Task: estimate the r2SCAN+rVV10 result for Mg₃O₅Se (space group P1̄).
Answer: density 4.09 g/cm³, energy above competing phases 73 meV/atom and cohesive energy 4.78 eV/atom

Task: estimate the r²SCAN result for NbGaO₂ (space group R3m).
Answer: density 6.02 g/cm³, energy above competing phases 149 meV/atom, cohesive energy 5.69 eV/atom and states at Fermi level 0.28 per eV per atom

Task: estimate the r²SCAN result for SnInV₆ (space group P4/mmm).
Answer: density 7.15 g/cm³, energy above competing phases 42 meV/atom, cohesive energy 4.26 eV/atom and states at Fermi level 0.81 per eV per atom

Q: What does r²SCAN give for YPaFe4 (space group F-43m)?
A: The density is 9.30 g/cm³, the energy above competing phases is 76 meV/atom, the cohesive energy is 4.80 eV/atom and the states at Fermi level is 0.86 per eV per atom.

Task: estimate the r²SCAN result for Sc₂SrO₄ (space group Cmcm) (NSP calculation).
Answer: density 4.56 g/cm³ and cohesive energy 6.65 eV/atom
Measurements on Sc2SrO4 (Pnma) find a density of 4.59 g/cm³.

Q: What does r²SCAN give for HfMn₃SrN₅ (space group Pmmn)?
A: The density is 6.47 g/cm³, the energy above competing phases is 35 meV/atom, the cohesive energy is 5.15 eV/atom and the states at Fermi level is 0.09 per eV per atom.

Q: What does r²SCAN give for GaHf₅As₃ (space group P6₃/mcm)?
A: The density is 12.14 g/cm³, the cohesive energy is 5.62 eV/atom and the states at Fermi level is 0.305 per eV per atom.

Task: estimate the r2SCAN+rVV10 result for SbBSeS₃ (space group P1̄).
Answer: density 3.54 g/cm³, energy above competing phases 38 meV/atom and cohesive energy 3.82 eV/atom

Task: estimate the r²SCAN result for YInB₂O₆ (space group R3̄).
Answer: density 4.77 g/cm³, energy above competing phases 15 meV/atom and cohesive energy 6.41 eV/atom

Q: What does r2SCAN+rVV10 give for MoSi2O7 (space group Pnc2)?
A: The density is 3.16 g/cm³, the energy above competing phases is 54 meV/atom and the cohesive energy is 6.17 eV/atom.

Task: estimate the r2SCAN+rVV10 result for V₃Ti₂P₅ (space group P6̄m2).
Answer: density 4.57 g/cm³, energy above competing phases 23 meV/atom, cohesive energy 5.31 eV/atom and states at Fermi level 0.35 per eV per atom

Q: What does r2SCAN+rVV10 give for AlCu₅O₃S (space group P4mm)?
A: The density is 6.16 g/cm³, the energy above competing phases is 344 meV/atom, the cohesive energy is 4.44 eV/atom and the states at Fermi level is 0.17 per eV per atom.

Q: What does r2SCAN+rVV10 give for SnTi₂O₆ (space group P3̄1m)?
A: The density is 5.36 g/cm³, the energy above competing phases is 39 meV/atom and the cohesive energy is 6.24 eV/atom.

Q: What does r2SCAN+rVV10 give for BiMo2O7 (space group P21/m)?
A: The density is 6.28 g/cm³, the energy above competing phases is 9 meV/atom, the cohesive energy is 5.42 eV/atom and the states at Fermi level is 0.13 per eV per atom.

Q: What does r²SCAN give for Ag2NbO3 (space group P-3)?
A: The density is 6.85 g/cm³, the energy above competing phases is 21 meV/atom, the cohesive energy is 5.17 eV/atom and the states at Fermi level is 0.06 per eV per atom.

Task: estimate the r2SCAN+rVV10 result for MoAu₂Pd₂Te₅ (space group C2/m).
Answer: density 9.74 g/cm³, energy above competing phases 205 meV/atom, cohesive energy 3.57 eV/atom and states at Fermi level 0.44 per eV per atom

Task: estimate the r²SCAN result for WNbInN₄ (space group Cc).
Answer: density 8.50 g/cm³, energy above competing phases 69 meV/atom and cohesive energy 5.70 eV/atom

Q: What does r²SCAN give for SnAlMn₄Ge (space group P6/mmm)?
A: The density is 6.87 g/cm³, the energy above competing phases is 211 meV/atom, the cohesive energy is 3.35 eV/atom and the states at Fermi level is 0.38 per eV per atom.

Task: estimate the r2SCAN+U result for InTiO3 (space group P21/c).
Answer: density 4.97 g/cm³ and energy above competing phases 18 meV/atom

Task: estimate the r²SCAN result for Ta₄N (space group I4₁md).
Answer: density 15.70 g/cm³, energy above competing phases 20 meV/atom, cohesive energy 7.93 eV/atom and states at Fermi level 0.36 per eV per atom

Task: estimate the r2SCAN+rVV10 result for Bi2ZnZrO6 (space group P21).
Answer: density 8.13 g/cm³, energy above competing phases 104 meV/atom and cohesive energy 5.03 eV/atom

Task: estimate the r2SCAN+rVV10 result for Sn₃S₅ (space group Pm).
Answer: density 4.55 g/cm³, energy above competing phases 22 meV/atom, cohesive energy 3.72 eV/atom and states at Fermi level 0.06 per eV per atom

Q: What does r²SCAN give for ScMnO₃ (space group R3m)?
A: The density is 4.45 g/cm³, the energy above competing phases is 59 meV/atom and the cohesive energy is 6.09 eV/atom.
Experiment gives ScMnO3 (P63cm) a density of 4350 kg/m³.

Q: What does r2SCAN+rVV10 give for BiBaS₂F (space group Aem2)?
A: The density is 5.73 g/cm³, the energy above competing phases is 18 meV/atom and the cohesive energy is 4.37 eV/atom.